First-principles data

| Formula | Symmetry | Case | Theory | E(top) − E(best other site) for H in the RPA [eV] |
|---|---|---|---|---|
| TaPd4Au4 | I4/mmm | (110) surface | the study of adsorption in the RPA (on RPBE's orbitals and structures) | 0.62 |
| Ca-Pd-Zn compound CaPdZn | Pnma, No. 62 | (0 1 0) facet | the study of adsorption in the RPA (on RPBE's orbitals and structures) | 0.28 |